Computed values

| Crystal | Symmetry | Method | Result |
|---|---|---|---|
| hexagonal Cu6 Ga4 Sr1 | P$\bar{6}$m2 | DFT-r2SCAN | electric field gradient V$_{zz}$ at Sr -1.16 ×10²¹ V/m²; electric field gradient asymmetry η at the strontium nucleus 0.00; modulus of the strontium nuclear quadrupole coupling e²Qq/h 8.57 MHz; frequency of the uppermost Sr NQR line 1.43 MHz |
| orthorhombic Al2 Nb1 | Cmmm | DFT-r2SCAN | electric field gradient V$_{zz}$ at Nb -4.18 ×10²¹ V/m²; electric field gradient asymmetry η at the niobium nucleus 0.11; modulus of the niobium nuclear quadrupole coupling e²Qq/h 32.3 MHz; frequency of the uppermost Nb NQR line 5.39 MHz |